DFT results

The reaction In(CH3)3(g) → In(CH3)2* + CH3* (dissociative adsorption; In(CH3)2 goes to the P atom and CH3 to the In atom) at two bonded surface atoms (bare In and bare P) on clean InP(110) (1.47 nm² cell) was studied in r2SCAN+rVV10 (remark: other bonds change too; so low a frequency is only rough), where its lower bound on the transition state's imaginary frequency equals 52 cm-1. Within r2SCAN+rVV10, the reaction Mg-O-H* + TiCl4 → Mg-O-TiCl3* + HCl (next cycle's ligand exchange; following O-H* + MgCp2 → O-Mg(C5H5)* + CpH and then O-Mg(C5H5)* + H2O → O-Mg(OH)* + CpH; the grafted Mg is bonded to two O and one OH of the surface) on α-cristobalite SiO2(101) with a single-silanol density of 4.9 nm⁻² (periodic cell with a 1.63 nm² cross section) (remark: the reference surface relaxed to a lower form; the starting fragment isn't quite the equation's; so low a frequency is only rough) is found to have a lower bound on the transition state's imaginary frequency of 118 cm-1.